Formula  Space group  Theory  Remark  Result  measured
anti-bixbyite Mg<sub>3</sub>N<sub>2</sub>(1 1 1)  -  r2SCAN+rVV10  -  surface energy γ 1.37 J m-2  -
BaGeTeO6  P312  DD-r2SCANH with spin-orbit coupling  -  calculated band-gap energy 6.77 eV  -
KGa3  I-4m2  DD-RSH-CAM with spin-orbit coupling  -  calculated excess of the smallest direct bandgap over the fundamental bandgap at the DD-RSH-CAM level 0.12 eV  -
tetragonal Ba<sub>2</sub>MnZn<sub>2</sub>As<sub>2</sub>O<sub>2</sub>(1 0 5)  I4/mmm  r2SCAN  -  surface energy γ 0.60 J m-2  -
monoclinic Ca<sub>2</sub>MnTaO<sub>6</sub> (calcium manganese tantalum oxide)  P2<sub>1</sub>/m  r2SCAN  -  modulus of elasticity in shear 85 GPa; modulus of elasticity 217 GPa  -
tetragonal GdRuSb<sub>2</sub> (gadolinium ruthenium antimonide)  P4/nmm  r2SCAN+DMFT at 600 K with a fixed double counting  with mostly assumed scattering  κ<sub>e</sub>(600 K) from paramagnetic DMFT 39.1 W/mK  -
triclinic Li<sub>3</sub>Mn<sub>3</sub>Ti<sub>2</sub>O<sub>10</sub> (lithium manganese titanium oxide)  P-1  r2SCAN+U  -  D<sub>calc</sub> 3.90 g/cc; ΔE vs. competing phases 58 meV/atom  -
TiRh3  Pm-3m  r2SCAN  -  D<sub>calc</sub> 10.62 g/cc; ΔE vs. competing phases -58 meV/atom; cohesive energy E<sub>c</sub> 5.92 eV per atom; total DOS at the Fermi energy 0.83 per eV per atom  density 10.51 g/cm³
rhombohedral LuBiO<sub>3</sub> (lutetium bismuth oxide)  R3c  r2SCAN  -  bulk modulus B<sub>0</sub> 59 GPa  -
monoclinic YCuTe<sub>2</sub> (yttrium copper telluride)  P2/m  r2SCAN  -  net magnetization 0.00 μB/atom  -
cubic intermetallic Co<sub>24</sub>Pt<sub>5</sub>  I-43m  phonons alone in PBEsol, with the spins held in order, at 300 K  -  phonon-limited electron mean free path at room temperature 28.9 nm; ρ<sub>ph</sub>(300 K) 11.39 uOhm cm  -
orthorhombic LaAu<sub>3</sub>Si<sub>2</sub> (lanthanum gold silicide)  Cmcm  r2SCAN  -  ratio of the second-largest to the largest principal plasma energy 0.88; α<sub>sol</sub> (flat surface) 41 %; T<sub>vis</sub> (daylight, 10 nm thick film) 25 %; Q<sub>LSP</sub> (−ε′/ε″) at 633 nm 0.00; reflectance at 633 nm 53 %; ΔR between polarizations at 633 nm 11 points  -